DFT results

Within GGA-PBEsol, the (11-20) surface of rhombohedral AlCu in R-3m, #166 (8.3 Å film) (remark: doubtful) is found to have a D(E) averaged from about 0.2 eV below to about 0.2 eV above E_F of 0.486 states/eV per atom.